formula; space group; functional; magnetic moment per atom [μB/atom]
ordered Rb0.5K0.5FeS2; C2, #5; r2SCAN+rVV10; 0.00
Li2Mn2(SO4)3; C2/c; r2SCAN+U; 0.00